{"formula": "α-Ga₂O₃", "case": "12 GPa", "xc": "GGA-PBEsol", "lattice constant a [Å]": 4.935, "lattice constant c [Å]": 13.18, "density [g/cm³]": 6.718, "mean distance to the nearest neighbour [Å]": 1.900, "shortest distance from Ga to its first shell of neighbours [Å]": 1.900, "longest distance from Ga to its first shell of neighbours [Å]": 2.048, "experiment": "Ga2O3 (corundum, R-3c) at ambient pressure: density 6.44 g/cm³ (calculated from unit cell); Ga2O3 (α, R-3c) at ambient pressure: a = 4.98, c = 13.43 Å"}